Calculated properties

Hg2ZnS3 in Cmc21, (010) surface, 10.5 Å film; HSEsol; IP: 6.27 eV
Ta2Sr2O7(110) slab in No. 12, 5.6 Å thick film; HSE06; IP: 7.40 eV
Fr2ThI6 in P-3m1, (10-10) surface, 21.8 Å film; MS2; IP: 5.83 eV
GaFeCsF6(11-20) slab in No. 149, 10.8 Å thick film; HISS; IP: 7.07 eV